Simulation summary

* SiO2 on (111)-oriented Si, Si atom (bonded to 4 O at 1.60 to 1.63 Å; 1.7 Å into the amorphous SiO2 from the interface) in a stack: r2SCAN ΔSCF on HSE06 geometries (remark: atoms' shifts narrowly missed their lab check; one small model of the interface; the frozen core made Si's shifts 12% too large in test molecules; includes this model's interface dipole) core-level Si 2p binding-energy shift (relative to the mean line inside the Si) 3.43 eV